First-principles data

an O vacancy near the interface of HfO2/SiO2 on Si(001) (model 2) (2.4 Å into the a-SiO2 layer from interface 3, its second interface with HfO2, bonded to 2 Si) was studied in HISS (remark: one site in one model; one charge is only metastable; the same calculation in HSE06 missed its lab check), where its (+2/0) charge transition level above the Si VBM equals -0.35 eV. Within RPBE//rev-vdW-DF2, atomic Ta adsorbed on Al-terminated Al3Ta(110) precovered with 17.2 Al per nm² (1.4 nm² cell) (remark: the same calculation in rev-vdW-DF2 missed its lab check on clean surfaces; the surface itself rearranges; an adsorbed state may be short-lived) is found to have a formation energy relative to Ta(s) of 2.15 eV and a ΔE_ads relative to the clean surface (positive = weaker adsorption) of 0.12 eV. The etch step *GaBr2 + Br2(g) → *GaBr2-Br + Br (on 1 P), where Br is shared with Ga (Br2 splitting its Br-Br bond; once the site has reacted with 2 Br2) on bare (110)-oriented GaP substrate (1.25 nm² supercell) was studied in HSE06-D3(BJ)//r2SCAN+rVV10 (remark: its k-points omit Γ, so the gap may be too wide; the molecule first splits at other atoms; the saddle covers only a later part of the step), where its calculated Eg of the thin slab at the TS, surface states included equals 2.32 eV. Within r2SCAN, a La-on-Zr substitution paired with a N-on-O substitution in HfO4Zr [Pc, #7] (polar orthorhombic phase, Hf and Zr in alternate (001) planes, charge +2, on the O site with 2 Hf at 2.04 to 2.13 Å and 1 Zr at 2.17 Å, atom: O with 1 N at 1.48 Å, 2 Hf at 2.11 to 2.78 Å and 1 Zr at 2.35 Å, 1.5 Å from the defect) is found to have an O Bader charge q (ground state) of -0.89 e and a shift in the QTAIM atomic charge of O from its value in the defect-free crystal of 0.43 e. Ti_i diffusion in orthorhombic RhSi [Pnma, #62] (c > a > b) was studied in r2SCAN (remark: not checked against measurements), where its energy barrier for migration parallel to [010] equals 0.58 eV, its barrier to migration parallel to the (100) plane equals 0.96 eV, its activation energy for migration in three dimensions equals 1.34 eV and its solution energy at the highest saddle point, relative to bulk Ti equals 3.05 eV. The band of the symmetric Ge-O stretch of OH bonded to Ge (one mode per cell) at the reacting site before the step Ge-O-H* + Hf(NMe2)4 → Ge-O-Hf(NMe2)3* + HNMe2 (earlier: GeCl4 binds at O-H and loses Cl as HCl, then H2O replaces the grafted group's Cl with OH, releasing HCl (three times)) on SiO2(101) (α-cristobalite, 4.9 single silanols/nm²) (1.6 nm² supercell) was studied in PBEsol (remark: not checked against measurements; less sure, as it couples to atoms that were held; rough, from few k-points), where its per-cell infrared absorption intensity summed over x and y in the surface plane equals 3.4 km/mol. An O atom (bonded to 3 Ga; 3.63 Å from the defect) at an O vacancy holding one H (charge -1; as H on metal; the missing O was bonded to 1 In and 2 Ga; nearest metals Ga at 1.8 Å, In at 2.1 Å, Ga at 2.1 Å, Ga at 3.4 Å and Ga at 3.6 Å) in amorphous indium gallium oxide with an atomic In:Ga ratio of 1:5 was studied in HSE06 on r2SCAN geometries (remark: such values missed their lab check; a learned potential made the glass; metals trap two of the electrons, and in HSE06 such forms are almost never as stable as charge +1), where its C_Q(¹⁷O) equals 5.56 MHz. a Ga dangling bond back-bonded to three N atoms near the Al2SiO5/GaN(0001) interface (0.9 Å into the GaN from interface 1, the Ga face, (0001), of GaN against Al2SiO5, total charge 0, reaction: among the atoms of Ga• + H2, a step that breaks H-H and forms Ga-H) was studied in HISS + transition-state theory with a kT/h prefactor (remark: one path at one site in one model; a more direct path may be much lower; not checked against measurements), where its decadic logarithm of the forward rate constant in 1/s, corrected for zero-point energy, at 125 °C equals 7.2 and its decadic logarithm of the forward rate constant in 1/s, corrected for zero-point energy, at 400 °C equals 9.8. The reaction AlCH3(g) → AlCH3* (adsorption of a growth species) on clean AlN(000-1) with a 2×2 Al-adatom reconstruction (surface cell area 1.00 nm²) was studied in r2SCAN+rVV10 (remark: not checked against measurements), where its adsorption energy (negative values indicate binding) equals -4.32 eV. Within r2SCAN+rVV10, I on Se's site in α-GeSe [Pnma] is found to have a net atomic charge of I from Bader analysis, defect charge state +1 of -0.34 e. Within r2SCAN-D4//ωB97X-D3(BJ), WOCl3F + HF → WOCl2F2 + HCl (gas-phase protonolysis) (remark: the same calculation in ωB97M-V missed its lab check on transition metals' reaction enthalpies) is found to have a H(products) − H(reactants) at 298 K of -31.3 kJ mol⁻¹. the reaction Ru(CH2CHCH2)2(cod)* → Ru(cyclo[CCH2CH2CHCHCH2CH2CH])(CH2CHCH2)2* + H* on Ru(0001) precovered with 7.5 NH per nm² (1.59 nm² cell, cod: 1,5-cyclooctadiene) was studied in r2SCAN+rVV10//rev-vdW-DF2 (remark: the same calculation in rev-vdW-DF2 missed its lab check on clean surfaces' barriers; the layer has a lower arrangement that the search missed; it binds differently on the clean surface), where its ΔΔE_TS (covered − clean, each vs. gas phase) equals 1.35 eV. Within HSE06 (partly with r2SCAN force constants) + T-matrix and Boltzmann transport, a Pt-on-Zn substitution in wurtzite OZn [P6_3mc, #186] (charge -1, 1 unpaired electron, Pt relaxed off-site, free carriers not scattering phonons, 1e20 cm⁻³ defects, average over directions) (remark: the same calculation in r2SCAN missed its lab check on dopants that give free carriers; the defect's scattering is probably a little low; leaves out scattering by the defect's spin or reorientation) is found to have a phonon thermal conductivity at room temperature with mean free paths limited to 20 nm by boundary scattering of 8.18 W/(m·K), a phonon thermal conductivity at room temperature with mean free paths limited to 100 nm by boundary scattering of 12.8 W/(m·K) and a phonon thermal conductivity at room temperature with mean free paths limited to 1000 nm by boundary scattering of 17.2 W/(m·K). Within r2SCAN, a normal Ge–Ge bond with one extra H near the interface of Ge(001) with nitrided GeO2 (Ge side of interface 2, d = 1.1 Å) (remark: one site in one model; its rebonding leaves an atom further out short of a bond; the passivant doesn't stay bonded at the defect; not checked against measurements) is found to have a binding energy Eb referenced to an isolated H atom, positive for a bound state, with the defect charge unchanged at +1 of 3.70 eV. Within r2SCAN+rVV10//rev-vdW-DF2, the reaction Pt(CH3)3(Cp)* → Pt(CH2)(CH3)2(Cp)* + H* on Si-terminated PtSi(011) (axes b < a < c) precovered with 3.8 CH3 per nm² (1.58 nm² surface supercell) (remark: the same calculation in rev-vdW-DF2 missed its lab check on clean surfaces' barriers) is found to have a forward activation barrier from the adsorbed reactant of 2.28 eV and a transition-state energy relative to the gas-phase reactant of 0.35 eV. One impact of a neutral 75 eV Ar atom on Si(100)-(2×1), with one F on each dimer atom (incident along the normal, aimed at a point 0.1 Å from the highest atom, which is F, on a line that passes 0.11 Å from F 1.5 Å above the top and 0.60 Å from Si at the top, slab at 0 K) was studied in r2SCAN molecular dynamics (remark: not checked against measurements; the slab is thin for this impact; one trajectory, not a mean), where its KE of reflected Ar equals 0.60 eV, its scattered Ar energy normalized to its incident energy equals 0.8 %, its polar emission angle of reflected argon, measured from the target normal equals 53 ° and its deflection angle of the reflected Ar from its incoming direction equals 127 °.